First-principles data

Calculations on the reaction P-O + NH3 → P-NH2 + H-O of one molecule with one P-O bond in phosphorus-doped oxide (PSG) with 1 P per 8 Si (Si32P4O74 cell) (at one 1.57 Å bond picked as typical, with the attacked P bonded to 4 O, and the leaving O to 1 P and 1 Si at an angle of 134° to the bond, in the product) with r²SCAN+rVV10 (remark: the glass is a bond-switching model; other bonds change too) yield an attacked-P Bader charge of 3.75 e, a partial charge (Bader) on the leaving O of -1.44 e, an atoms-in-molecules (AIM) net charge of the molecule's nitrogen of -1.71 e and a transferred-H Bader charge of 0.63 e.
With r²SCAN+rVV10, we obtain for the reaction P=O + H2O → P(OH)-OH of one molecule with one P=O bond in Si28B6P4O75 glass (a borophosphosilicate with Si, B and P in the atomic proportions 14:3:2) (at one 1.45 Å bond picked for a low transition state, with the attacked P bonded to 4 O, and the double bond's O to 1 P, with the molecule beside it, before it reacts) (remark: the glass is a bond-switching model; other bonds change too) an attacked-P Bader charge of 3.80 e, a Bader charge on the O atom of the double bond of -1.46 e, an atoms-in-molecules (AIM) net charge of the molecule's oxygen of -1.40 e and a transferred-H Bader charge of 0.68 e.